Calculated properties

At the LDA level, Al4SbP3 in #215 shows an energy of mixing from AlSb and AlP in the F-43m structure of 57.76 meV/atom.